Calculated properties

Ti₄Ru₂NiAl₉ (P4mm), neutral Ru vacancy (site 1 of 2), cell size N_atoms = 32
functional: r2SCAN+SOC
density of states within about 0.4 eV of the Fermi energy: 0.642 states/eV per atom

Ba₂Au₃Sn₄Ge (P-4m2), neutral Sn-on-Au antisite defect (5-fold site), cell size N_atoms = 30
functional: BEEF-vdW
density of states within about 0.4 eV of the Fermi energy: 0.357 states/eV per atom

Sc₆NiGa₂ (P-62m), neutral Sc interstitial, cell size N_atoms = 27
functional: r2SCAN
remark: doubtful: a missing or small moment may come from starting with too little spin, or none
density of states within about 0.4 eV of the Fermi energy: 0.935 states/eV per atom
spin polarization near the Fermi level: 4.22 %
net spin magnetic moment per cell: 0.822 μB
largest on-site spin moment: 0.348 μB

ScNi2Al3 (P63/mmc)
functional: PBEsol
density of states within about 0.4 eV of the Fermi energy: 0.419 states/eV per atom

Pt₃Ni (P-6m2), neutral Pt vacancy (next to 3 Ni and 9 Pt), cell size N_atoms = 36
functional: HISS
density of states within about 0.4 eV of the Fermi energy: 0.462 states/eV per atom
spin polarization near the Fermi level: -27.49 %
largest on-site spin moment: 1.524 μB

β-WP₂, Zn-on-W substitution, 1/12 substitution
functional: r2SCAN
density of states within about 0.4 eV of the Fermi energy: 0.206 states/eV per atom

Pb2CdSnTe4 (P4mm), P substituting for Te (next to 1 Cd, 1 Pb and 4 Sn), 1 in 16
functional: PBEsol
density of states within about 0.4 eV of the Fermi energy: 0.285 states/eV per atom

Mg₂Au (Pnma)
functional: PBEsol
density of states within about 0.4 eV of the Fermi energy: 0.333 states/eV per atom

TiNb₂WAl₁₂ (Cmm2)
functional: r2SCAN+rVV10
density of states within about 0.4 eV of the Fermi energy: 0.187 states/eV per atom

MoIrSi (Pnma), neutral Si vacancy, cell size N_atoms = 24
functional: r2SCAN
density of states within about 0.4 eV of the Fermi energy: 0.625 states/eV per atom

Y8ZnP3Te4 (R-3m), As substituting for P, 1 in 6
functional: optB88-vdW
density of states within about 0.4 eV of the Fermi energy: 0.444 states/eV per atom

Zr3V3C (Fd-3m), Mo substituting for V (site 1 of 2), 1 in 12
functional: PBEsol
density of states within about 0.4 eV of the Fermi energy: 1.125 states/eV per atom

La2Ru3Ni (R-3m)
functional: PBEsol
remark: doubtful: the average over energy may be far from the value at the Fermi level itself, and can even change the other way
density of states within about 0.4 eV of the Fermi energy: 0.936 states/eV per atom

TiCoAs (Pnma)
functional: r2SCAN+rVV10
density of states within about 0.4 eV of the Fermi energy: 0.499 states/eV per atom

Co₄NiCu₃ (R-3m), neutral Cu-on-Co antisite defect (next to 6 Co, 4 Cu and 2 Ni), cell size N_atoms = 32
functional: PBEsol
density of states within about 0.4 eV of the Fermi energy: 1.075 states/eV per atom
spin polarization near the Fermi level: -65.30 %
net spin magnetic moment per cell: 25.51 μB
largest on-site spin moment: 1.626 μB

Mg7Sb (P-6m2), neutral Mg vacancy (site 3 of 3), 48-atom cell
functional: vdW-DF-cx
remark: doubtful
density of states within about 0.4 eV of the Fermi energy: 0.429 states/eV per atom

Hf₃PdNiSi₃ (Amm2)
functional: HSE12
density of states within about 0.4 eV of the Fermi energy: 0.267 states/eV per atom

UCu₂Si₂ (I4/mmm), Sr-on-U substitution, 1/5 substitution
functional: rVV10
density of states within about 0.4 eV of the Fermi energy: 0.869 states/eV per atom
spin polarization near the Fermi level: 64.68 %
net spin magnetic moment per cell: 9.299 μB
largest on-site spin moment: 2.083 μB

LaHf₂Ir₂ (I4/mmm), Pt-on-Ir substitution, 25% Pt substitution
functional: r2SCAN
density of states within about 0.4 eV of the Fermi energy: 0.740 states/eV per atom

Ag4Au5Cu (P2/m)
functional: PBEsol
density of states within about 0.4 eV of the Fermi energy: 0.265 states/eV per atom
maximum zone-centre vibrational frequency of the computational cell: 176.5 cm-1

Zr₃Cu₄Ge₂ (P31m), Pt-on-Cu substitution (9-fold site), 1/12 substitution
functional: MS-PBEl
density of states within about 0.4 eV of the Fermi energy: 0.396 states/eV per atom

L21 MnCo₂Ge, Al-on-Mn substitution, 25% Al substitution
functional: HSE06
density of states within about 0.4 eV of the Fermi energy: 0.322 states/eV per atom
spin polarization near the Fermi level: -12.14 %
net spin magnetic moment per cell: 17.59 μB
largest on-site spin moment: 3.646 μB

CaMg₈Y₃ (P3m1)
functional: PBEsol+SOC
density of states within about 0.4 eV of the Fermi energy: 0.996 states/eV per atom

Y₈As₃Te₄Se (R-3m), neutral Y vacancy (next to 3 As and 3 Te), cell size N_atoms = 32
functional: r2SCAN
density of states within about 0.4 eV of the Fermi energy: 0.334 states/eV per atom

SrNiCu₂ (R3m), neutral Cu vacancy (site 2 of 2), cell size N_atoms = 32
functional: PBEsol
density of states within about 0.4 eV of the Fermi energy: 0.536 states/eV per atom

Ta₂Pt₃S₂Se₈ (P-1), Sb-on-Ta substitution, 1/4 substitution
functional: rVV10
density of states within about 0.4 eV of the Fermi energy: 0.283 states/eV per atom

SrAg2GaSn (I4mm)
functional: HSE06
density of states within about 0.4 eV of the Fermi energy: 0.363 states/eV per atom

Sc₂ZrGa₉ (P4/mmm), neutral O interstitial, cell size N_atoms = 24
functional: mBEEF
density of states within about 0.4 eV of the Fermi energy: 0.365 states/eV per atom

TaW₂Mo (P4mm)
functional: HSE06
density of states within about 0.4 eV of the Fermi energy: 0.356 states/eV per atom

ScHf₃Zr₂ (P-62m)
functional: r2SCAN+D3(BJ)-ATM
density of states within about 0.4 eV of the Fermi energy: 0.780 states/eV per atom

CrZrTaC3 (Imm2), S substituting for C (site 1 of 3), 1 in 15
functional: HSE12
density of states within about 0.4 eV of the Fermi energy: 0.104 states/eV per atom
spin polarization near the Fermi level: -47.58 %
net spin magnetic moment per cell: 13.07 μB
largest on-site spin moment: 2.544 μB

TiWRh₃Co₃ (P-4m2)
functional: r2SCAN
density of states within about 0.4 eV of the Fermi energy: 0.727 states/eV per atom